formula, space group, system, functional, surface energy [J/m2]
TiW3P4, "Pm, monoclinic", (1 0 -1) facet, PBEsol, 1.80
Hg2GeSiAs4, "I-4, tetragonal", (2 1 1) facet, PBEsol, 0.53
Ag2SiS3, P21/c, (100) surface, r2SCAN+rVV10, 0.46
CuCd2AlS4, "I-4, tetragonal", (1 0 2) facet, r²SCAN, 0.56